| compound | symmetry | method | Debye characteristic temperature from elastic data [K] |
|---|---|---|---|
| hexagonal ScTe (scandium telluride) | P6̄m2, No. 187 | r2SCAN meta-GGA | 316.9 |
| rhombohedral AsScSeZn | R3m, No. 160 | DFT (PBEsol) | 189.4 |
| trigonal AsHKNa | P3m1, No. 156 | DFT (PBEsol) | 219.8 |
| tetragonal C₄Si₃Ti | P4̄m2, No. 115 | DFT (PBEsol) | 787.9 |
| tetragonal intermetallic Ti₂RuZn | P4/mmm, No. 123 | DFT (PBEsol) | 447.9 |
| CdIn2PbCl6 | R3 | DFT (PBEsol) | 126.5 |
| kesterite-type CuLi₂PS₄ | - | DFT-LDA | 349.7 |
| hexagonal MgPdO₃ (magnesium palladium oxide) | P6₃22, No. 182 | DFT (PBEsol) | 457.8 |
| hexagonal intermetallic YAuGa | P6₃/mmc, No. 194 | DFT (PBEsol) | 285.3 |
| orthorhombic intermetallic ScSn₂ | Cmcm, No. 63 | HSEsol | 307.2 |
| orthorhombic Ti₂Ga₃N₅ (titanium gallium nitride) | Imm2, No. 44 | r2SCAN meta-GGA | 587.6 |
| monoclinic CdSTe₅Zn₅ | Cm, No. 8 | Stillinger-Weber (force field) | 229.8 |
| monoclinic CaClO | C2/m, No. 12 | DFT (PBEsol) | 231.8 |
| orthorhombic Al₃BP₃Sb | Pmm2, No. 25 | PET-OMat-S (machine-learned potential) | 444.8 |
| rhombohedral H₄SeY₂ | R3̄m, No. 166 | HSEsol | 516.9 |
| cubic intermetallic Hf₂VW | Fm3̄m, No. 225 | DFT (PBEsol) | 235.4 |
| Sr2BaGa | P4mm | DFT (PBEsol) | 165.2 |
| tetragonal ScTaO₄ (scandium tantalum oxide) | I4̄m2, No. 119 | DFT-LDA | 414.3 |
| PtZn2Al | P4/mmm | MACE-MPA-0 (machine-learned potential) | 257.4 |
| triclinic Cu₄Ge₂S₃Se₅Zn₂ | P1, No. 1 | PET-OMat-S (machine-learned potential) | 289.8 |
| monoclinic Mg₃HfZr₅N₃ (magnesium hafnium zirconium nitride) | Cm, No. 8 | PET-OMAD-S (machine-learned potential) | 394.1 |
| trigonal AsCdCl₆Tl | P312, No. 149 | DFT (PBEsol) | 145.2 |
| Na2HgSiSSe3 | Cm | DFT (PBEsol) | 174.2 |
| tetragonal CuCd₂GaSe₄ (copper cadmium gallium selenide) | I4̄, No. 82 | HSE12s | 229.4 |